{"formula": "AlCu2Hf2", "sg": "P4/mbm", "xc": "r2SCAN", "permittivity at 633 nm (ε1)": -1.4, "permittivity at 633 nm (ε2)": 24}
{"formula": "Al3Ca3Ge2Zn", "sg": "P-62m", "xc": "r2SCAN", "permittivity at 633 nm (ε1)": -0.70, "permittivity at 633 nm (ε2)": 28}